Calculated properties

hybrid DFT (HSE06) run on interstitial H near the a-ZrO2/a-Al2O3 interface, 5.8 Å from interface 2 in a-ZrO2, bonded to 1 O for q = +1 and to 2 Zr for q = -1 (remark: one site in one model; a metastable level; the H stays a proton, with its electrons on the stack's own atoms; this method missed its lab check) finished: (0/-1) charge transition level above the a-ZrO2 VBM = 3.41 eV, CTL (0/-1) depth below the a-ZrO2 CBM = 1.66 eV, (0/-1) charge transition level above the a-Al2O3 VBM = 3.03 eV, CTL (0/-1) depth below the a-Al2O3 CBM = 2.40 eV